First-principles data

Cs$_2$GaVBr$_6$ (space group Fm$\bar{3}$m)
functional: HSE06
theoretical band-gap energy: 1.71 eV

W$_2$Ru$_5$GaB$_2$ (space group P4/mbm)
functional: r²SCAN
N(E$_F$) with SOC: 0.24 per eV per atom